Relaxed structures from a DFT study of Ga on Hf's site near the interface of amorphous HfO2 on amorphous InGaZn4O7

They can include metastable forms and reference structures, such as a clean host or a free molecule. Learned potentials proposed many of the starting structures, and made any amorphous part.

A periodic cell (Ga23Hf79In22O314Zn88, charge -1), relaxed in HSE06:
526
Lattice="11 11 0 -11 11 0 0 0 26.5684" pbc="T T T"
O -6.585 8.629 0.082
O 4.399 8.607 0.147
O -0.036 7.123 0.541
O -0.047 18.113 0.538
O 2.958 6.487 0.647
O 2.964 17.49 0.631
In 1.471 2.513 0.848
In 1.463 13.527 0.832
O -4.194 8.976 0.867
O 6.781 8.973 0.911
O -1.266 9.503 0.86
O -1.275 20.502 0.869
Zn 0.186 10.787 1.033
Zn 0.171 21.788 1.042
Zn -3.648 7.102 1.08
Zn -3.652 18.103 1.089
O -4.821 5.545 1.307
O -4.829 16.549 1.308
Zn -8.131 8.392 1.352
Zn 2.857 8.376 1.412
Zn -5.093 12.8 1.398
Zn 5.897 12.796 1.412
O 1.298 4.477 1.469
O -9.127 9.976 1.499
O 1.861 9.963 1.549
In -2.994 10.524 1.528
In 7.994 10.516 1.547
O -5.833 10.985 1.481
O 5.159 10.983 1.52
O 1.312 15.492 1.455
Zn 4.419 17.018 1.928
O -0.131 1.585 2.022
Zn 4.42 6.031 1.951
O -0.13 12.593 2.005
Zn -0.82 7.924 2.17
Zn -7.665 11.078 2.16
Zn 3.321 11.079 2.178
Zn -0.822 18.918 2.172
O -3.175 12.437 2.266
O 7.822 12.436 2.268
Zn -5.432 9.185 2.431
Zn 5.548 9.167 2.484
O -8.375 12.874 2.479
O 2.62 12.885 2.468
O -5.601 14.222 2.587
O 5.387 14.238 2.58
O -2.111 4.116 2.698
Zn -4.091 4.371 2.703
O -2.11 15.122 2.689
Zn -4.091 15.37 2.698
Ga -1.696 2.357 2.763
O -2.562 7.236 2.769
O -6.729 7.841 2.797
Ga -1.694 13.363 2.752
O -2.562 18.24 2.776
O 4.252 7.823 2.859
Zn 1.481 5.179 3.215
Zn 1.484 16.19 3.206
O -3.935 9.963 3.546
O 3.462 5.443 3.621
O 7.062 9.964 3.567
O 3.464 16.471 3.617
Zn 0.989 1.853 3.723
O 0.115 6.5 3.669
Zn 0.988 12.857 3.714
In -7.262 14.219 3.735
In 3.733 14.227 3.733
O 0.117 17.504 3.669
O -0.735 9.163 3.92
O -0.722 20.165 3.924
O -7.008 10.575 4.008
O 3.985 10.586 4.029
In -1.961 5.7 4.126
In -1.964 16.7 4.125
O 1.732 3.538 4.441
Zn -2.792 8.649 4.382
Zn 8.217 8.655 4.398
Zn -5.21 11.216 4.392
Zn 5.786 11.223 4.398
O 1.731 14.548 4.432
O -1.04 1.874 4.5
O -1.036 12.877 4.488
Ga 3.715 18.148 4.481
O -3.922 4.885 4.625
Ga 3.667 7.096 4.55
O 2.198 8.343 4.615
O -3.924 15.88 4.622
O 2.217 19.341 4.62
Zn -0.864 10.937 4.719
Zn 10.139 10.935 4.727
Ga 0.405 7.944 4.781
Ga 0.42 18.942 4.784
O -5.992 13.078 5.043
O 5.009 13.088 5.041
O -9.716 11.311 5.107
O 1.276 11.31 5.101
Ga -8.254 10.043 5.182
Ga 2.734 10.035 5.185
Zn -4.647 14.371 5.502
Zn 6.354 14.378 5.509
O -2.728 7.195 5.662
O -5.939 7.419 5.68
O 5.047 7.402 5.71
O -2.735 18.192 5.666
Zn 1.027 4.673 5.929
O -0.975 4.955 5.864
Zn 1.008 15.659 5.931
O -0.989 15.947 5.861
Zn -1.444 3.055 6.098
Zn -4.483 6.154 6.091
O 8.907 10.443 6.131
O -2.083 10.45 6.132
Zn -1.449 14.048 6.092
Zn -4.484 17.148 6.088
O 2.323 6.058 6.354
O -4.974 10.862 6.377
O 6.014 10.861 6.387
O 2.262 17.024 6.433
O 0.062 7.933 6.578
O 0.048 18.934 6.575
Ga 1.188 1.347 6.666
Ga 1.185 12.337 6.664
O -3.239 13.431 6.745
O 7.761 13.432 6.746
Zn -5.646 9.001 6.777
Zn 5.352 8.995 6.778
Zn -6.333 12.3 6.774
Zn 4.665 12.311 6.772
O 0.443 2.981 6.934
O 3.31 9.534 6.895
O -7.655 9.579 6.887
O 0.436 13.968 6.935
O -5.644 15.523 6.903
O 5.352 15.532 6.906
Ga -3.314 11.522 6.958
Ga 7.681 11.522 6.958
In -1.548 6.569 7.325
In -1.553 17.566 7.323
Zn -0.826 9.565 7.373
O 2.851 12.143 7.424
O -8.15 12.164 7.433
Zn -0.827 20.567 7.374
Zn 3.696 5.291 7.507
Zn 3.683 16.278 7.514
Zn 1.952 7.61 7.597
Zn 1.898 18.554 7.648
O 0.143 0.272 7.734
O 0.152 11.261 7.741
O -3.376 5.541 7.997
O -3.375 16.538 8.002
O -4.665 8.35 8.375
O 6.337 8.352 8.379
In -4.425 14.671 8.437
In 6.572 14.674 8.44
Ga -8.335 10.45 8.477
Ga 2.659 10.451 8.483
O -5.749 13.025 8.504
O 5.245 13.029 8.504
Zn 0.643 3.892 8.73
O -0.327 5.577 8.738
Zn 0.643 14.893 8.728
O -0.327 16.581 8.738
O -1.611 8.39 8.758
O -3.298 11.266 8.764
O 7.698 11.267 8.764
O -1.611 19.393 8.761
O 1.472 20.061 8.846
O 2.607 4.142 8.923
O 3.504 6.889 8.883
O 1.477 9.06 8.861
O 2.604 15.13 8.945
O 3.501 17.885 8.899
Zn -7.677 13.35 9.215
Zn 3.324 13.344 9.227
Ga 0.254 0.917 9.463
Zn -6.373 8.354 9.497
Zn 4.63 8.356 9.499
Ga 0.256 11.918 9.466
In -4.262 6.467 9.627
O -6.808 10.25 9.612
O 4.193 10.252 9.611
Zn -5.264 11.543 9.632
Zn 5.735 11.545 9.63
In -4.264 17.466 9.628
O -0.3 2.588 9.822
In -3.3 9.347 9.814
In 7.701 9.348 9.815
O -8.95 11.751 9.848
O -0.306 13.587 9.819
O 2.053 11.76 9.851
O -5.643 15.899 10.04
O 5.363 15.897 10.045
In -0.062 8.937 10.303
In -0.063 19.945 10.304
O -0.875 10.868 10.401
O 10.119 10.872 10.4
Zn -2.747 12.361 10.446
Zn 8.251 12.358 10.449
O -3.632 14.13 10.411
O 7.369 14.127 10.406
In 3.31 5.506 10.47
Ga -0.73 5.925 10.471
In 3.317 16.499 10.482
Ga -0.735 16.929 10.471
O -2.574 6.121 10.888
O -4.936 7.99 10.878
O 6.063 7.988 10.881
O -2.578 17.124 10.893
O -6.92 13.087 11.042
O 4.091 13.082 11.05
O 0.508 7.127 11.091
O -4.096 10.987 11.1
O 6.9 10.985 11.102
O 0.51 18.129 11.077
Zn 5.579 14.348 11.383
Zn -5.429 14.352 11.376
O -2.072 8.865 11.493
In -7.677 10.979 11.546
O -2.074 19.867 11.497
Zn -2.58 4.271 11.645
In 3.328 10.976 11.55
O -0.582 4.557 11.715
Zn -2.584 15.276 11.652
O -0.584 15.561 11.716
Zn -0.243 2.629 11.782
Zn -0.238 13.633 11.778
O -9.413 9.801 11.937
O 1.593 9.804 11.944
O 2.299 4.604 12.081
O 3.708 6.917 12.076
O 2.3 15.604 12.097
O 3.707 17.921 12.077
Zn 2.052 7.957 12.196
Zn -1.585 10.619 12.25
Zn 2.048 18.952 12.183
Zn 9.405 10.622 12.253
O -1.923 12.604 12.303
O 9.072 12.605 12.306
Zn -8.25 13.674 12.4
Zn 2.761 13.671 12.408
Zn -2.697 7.388 12.564
Ga -5.84 7.953 12.596
Ga 5.16 7.95 12.598
O -6.291 9.741 12.587
O 4.703 9.734 12.595
Zn -2.715 18.398 12.571
O 1.024 1.827 12.963
Zn -4.64 10.795 12.951
Zn 6.352 10.795 12.953
O 1.026 12.839 12.962
Zn 0.53 5.468 13.089
Zn 0.542 16.456 13.087
O -5.861 15.021 13.173
O 5.138 15.026 13.172
O -4.458 7.033 13.436
O 6.532 7.033 13.45
O -7.272 11.941 13.458
O 3.722 11.936 13.461
O -2.829 4.103 13.562
Zn 3.467 5.113 13.63
O -2.832 15.105 13.572
Zn 3.476 16.104 13.646
Zn -9.971 10.855 13.697
Zn 1.045 10.856 13.701
O 1.4 7.118 13.803
O -4.464 12.629 13.785
O 6.531 12.632 13.78
O 1.379 18.124 13.793
O -1.438 6.649 13.886
O -0.802 9.967 13.882
Ga -2.734 13.277 13.878
Ga 8.264 13.277 13.889
O -1.457 17.661 13.895
O -0.818 20.975 13.889
Zn -4.519 5.084 13.999
Zn -4.526 16.089 14.006
O -3.832 9.602 14.281
O 7.147 9.603 14.288
Zn -0.27 19.129 14.346
O 2.947 3.197 14.397
Zn -0.253 8.118 14.353
O 2.955 14.195 14.407
O -0.079 4.257 14.632
Zn -6.935 10.27 14.62
Zn 4.064 10.266 14.641
O -0.084 15.264 14.636
O -6.495 8.209 14.722
O 4.502 8.209 14.742
Hf -6.197 13.249 14.685
Hf 4.803 13.23 14.701
O -8.821 9.723 14.894
O 2.176 9.707 14.909
Hf 1.125 2.683 14.974
Hf 1.128 13.688 14.975
O -1.697 12.534 15.195
O 9.31 12.522 15.193
Hf -1.73 5.241 15.359
O 3.111 5.751 15.446
Hf -2.262 10.335 15.378
Hf 8.704 10.352 15.383
Hf -1.733 16.255 15.36
Hf 2.569 18.716 15.438
Hf 2.579 7.703 15.471
Hf -4.494 7.851 15.534
O 3.101 16.761 15.452
O -3.729 5.896 15.623
Hf 6.476 7.854 15.57
O -10.029 11.848 15.584
O 0.969 11.851 15.571
O -3.743 16.902 15.635
O -6.236 11.706 16.025
O 4.736 11.695 16.029
O -5.896 14.778 16.041
O 5.113 14.775 16.047
O -2.533 8.348 16.106
O -2.558 19.361 16.118
O -2.809 3.739 16.227
O 0.64 7.937 16.175
O -2.813 14.762 16.248
O 0.633 18.977 16.168
O -3.476 11.479 16.539
O 7.477 11.513 16.506
O -0.76 9.993 16.619
O -0.785 21.012 16.627
O 1.817 3.304 16.791
O 1.819 14.319 16.791
Hf -9.715 10.277 16.861
Hf 1.298 10.278 16.864
O -5.606 6.602 17.008
O -5.133 9.126 16.996
O 5.831 9.139 17.038
Hf 3.376 4.62 17.133
O -1.193 6.018 17.13
O 5.395 6.62 17.055
Hf 3.392 15.623 17.135
O -1.176 17.039 17.127
O -8.109 8.778 17.2
O 2.892 8.789 17.225
Hf 8.704 13.046 17.265
Hf -2.285 13.071 17.255
Hf -4.397 4.73 17.396
Hf -4.404 15.736 17.401
Hf -0.914 8.029 17.47
Hf -0.938 19.053 17.456
Hf -5.151 11.091 17.668
Hf 5.811 11.14 17.732
O 1.939 11.711 18.037
O -0.746 3.51 18.087
O -9.051 11.69 18.061
O -0.752 14.516 18.067
Hf -6.523 7.943 18.183
Hf 4.497 8.02 18.231
O -0.811 1.039 18.279
O 2.952 6.221 18.285
O -0.833 12.039 18.287
O 2.971 17.231 18.296
O -3.745 13.898 18.367
O 7.317 13.978 18.385
Hf 0.918 2.3 18.497
Hf 0.923 13.309 18.488
O -6.117 15.269 18.5
O 4.898 15.309 18.502
O 0.305 9.396 18.637
O 0.287 20.406 18.654
O -3.31 5.87 18.765
O -3.301 16.813 18.752
O -2.266 8.685 18.903
O 7.584 11.393 18.921
O -2.285 19.682 18.891
O -6.241 9.882 18.968
O -3.469 11.343 18.992
O 4.787 9.946 19.07
O 5.174 12.609 19.083
O 2.34 3.79 19.176
Hf -1.45 5.079 19.202
O -5.912 12.483 19.205
O 2.36 14.783 19.177
Hf -1.434 16.101 19.194
O 0.307 6.851 19.317
O 0.322 17.869 19.352
Hf -1.619 10.607 19.56
Hf 9.394 10.604 19.555
O -5.369 7.421 19.821
O 5.657 7.438 19.852
Hf 1.87 5.675 20.043
Hf 4.214 14.134 20.048
Hf -6.809 14.218 20.089
Hf 1.886 16.665 20.066
Hf -3.333 7.655 20.254
Hf 7.675 7.714 20.312
Hf 1.097 8.766 20.343
Hf 7.193 12.977 20.327
Hf -3.763 13 20.354
O -2.31 14.637 20.409
Hf 1.074 19.746 20.358
O 0.665 1.989 20.508
O -2.351 3.658 20.451
O -8.586 10.289 20.549
O 2.418 10.261 20.488
O 0.711 12.981 20.497
O 2.79 7.549 20.58
Ga 4.32 10.856 20.603
Hf -6.631 10.963 20.557
O 2.777 18.564 20.597
O -0.033 4.661 20.717
O -0.014 15.662 20.707
O -1.973 12.129 20.848
O 9 12.121 20.838
O -1.983 6.41 20.918
O -1.996 17.413 20.931
O -0.099 10.33 21.031
O 3.447 12.51 21.128
O -5.099 14.426 21.102
O 5.887 14.412 21.101
O -0.088 21.341 21.057
O 3.552 4.954 21.173
O 8.418 9.509 21.237
O -7.656 12.648 21.194
O 3.571 15.984 21.171
O -2.632 9.516 21.277
O 6.098 11.462 21.293
O -4.816 11.5 21.412
Hf -0.949 2.72 21.548
Hf -0.894 13.721 21.533
Hf -6.3 7.379 21.655
Hf 4.69 7.465 21.669
Hf -9.408 11.681 21.83
Hf 1.676 11.652 21.787
O -6.258 9.432 21.882
O 4.615 9.474 21.948
O -4.266 7.956 22.127
O -0.035 7.994 22.066
O -0.025 18.997 22.065
O 6.703 8.085 22.161
O 1.4 5.956 22.299
O 1.413 16.952 22.309
Hf -0.757 5.877 22.434
Hf -0.757 16.887 22.451
O 5.794 5.937 22.607
O -5.274 5.882 22.651
Hf -4.36 10.011 22.677
Hf 6.471 10.133 22.714
O -3.2 13.517 22.652
O 7.782 13.468 22.667
Hf -1.091 9.867 22.819
Hf 9.84 9.859 22.812
O -0.146 1.16 22.928
O -0.095 12.147 22.908
Hf 6.548 15.064 22.948
O 1.75 3.302 22.999
O -9.289 9.724 23.009
O 1.669 9.722 22.979
O 1.781 14.269 22.952
Hf -4.451 15.098 22.96
Hf 2.973 4.728 23.129
Hf 2.989 15.704 23.113
O -0.705 3.927 23.181
O -0.673 14.93 23.166
O 3.548 7.206 23.338
O 3.566 18.286 23.349
O -2.722 5.485 23.403
O -2.704 16.491 23.437
Hf 1.528 7.713 23.456
O -2.696 10.883 23.54
O 8.24 10.861 23.541
Hf 1.539 18.722 23.461
O -6.367 14.522 23.632
O 4.641 14.49 23.634
O -2.163 8.281 23.783
O -8.658 12.02 23.782
O 2.392 11.998 23.761
O -2.146 19.251 23.765
Hf -3.873 7.07 24.076
Hf -3.887 18.106 24.059
O -5.266 11.607 24.222
O 5.716 11.581 24.197
Hf 0.56 2.468 24.475
O -0.032 6.718 24.476
O -4.919 8.894 24.465
O 5.987 8.867 24.509
Hf 0.57 13.46 24.452
O -0.03 17.709 24.474
Hf -3.239 12.517 24.605
Hf 7.766 12.506 24.632
O -0.179 9.644 24.706
O -0.203 20.655 24.694
Hf -6.938 12.905 24.834
Hf 4.062 12.893 24.837
Zn -1.847 4.136 24.877
O 2.467 5.68 24.88
Zn -1.84 15.13 24.863
O 2.479 16.676 24.851
Hf -9.149 10.437 24.986
Hf 1.861 10.441 24.96
O -1.439 13.098 25.048
O -3.802 14.583 24.95
O 7.204 14.583 24.951
O -1.451 2.086 25.081
O 5.606 6.115 25.228
O -5.386 6.128 25.252
O 2.193 8.432 25.254
O 2.146 19.411 25.288
Hf -7.078 7.163 25.441
Hf 3.924 7.167 25.453
O 2.404 2.897 25.612
Hf -1.141 8.095 25.624
O 2.41 13.893 25.592
Hf -1.138 19.097 25.62
O -0.009 4.101 25.732
O -7.325 11.034 25.725
O 0.01 15.096 25.722
O 3.673 11.029 25.752
O -2.789 6.978 25.891
O -2.814 18.034 25.893
O 0.821 0.875 26.045
Hf -5.423 10.201 26.01
O 0.833 11.872 26.029
Hf 5.551 10.17 26.063
Zn -5.081 15.41 26.235
Zn 5.928 15.402 26.239
O -3.705 11.399 26.284
O 7.271 11.376 26.291
Hf 1.095 5.636 26.398
O -5.884 13.614 26.356
O 5.137 13.599 26.353
Hf 1.099 16.645 26.376
